formula; symmetry; theory; energy of formation [eV per atom]
TlPdF3; Pm-3m; HSE06; -1.6
CaCu4Sn; F-43m; r²SCAN; -0.2
Cs2O13V5; C2; r2SCAN+U; -2.4
CuF4K; Cmcm; r²SCAN; -2.2